formula & symmetry & system & theory & remark & result \\
\hline
Ga4NPAs2 & R3m & - & GGA-PBEsol & - & average volume per atom 19.1 A^3/atom \\
HfSnSSe3 & - & free-standing 2D crystal & HSE & doubtful: the run may have ended in a false, metastable or unconverged electronic or spin state & calculated band gap 0.00 eV \\
Mo3Fe3AlGe & Pm & - & GGA-PBE & - & calculated band gap 0.00 eV \\
SbInSe2Te & #160 & - & SevenNet-l3i5+D3(BJ) (machine-learned potential) & - & K_0 46 GPa \\
AlTa & #123 & - & GGA-PBEsol & - & average band velocity magnitude at E_F 5.456 10⁵ m/s \\
HgCd2F6 & #164 & - & r²SCAN & - & lattice constant a 3.857 Å; c-axis length 9.464 Å; theoretical density 7.348 g cm⁻³; avg. NN distance r_NN 2.338 Å; d_min(Cd–first shell) 2.321 Å; longest Cd bond length in the first coordination shell 2.354 Å \\
Au3Pd & #139 & +1.5% uniaxial deformation along [001] & r²SCAN & - & average volume per atom 16.9 A^3/atom \\
cesium hexafluorosilicate (Cs2SiF6) & #225 & pressurized to 5 GPa & GGA-PBEsol & - & wavenumber of the lowest-lying optical phonon at the Brillouin zone centre (negative if imaginary) 88.18 cm⁻¹ \\